MoNiB2 (Pnma) by anisotropic Eliashberg theory in PBEsol → superconducting temperature by anisotropic Eliashberg theory 0.0 K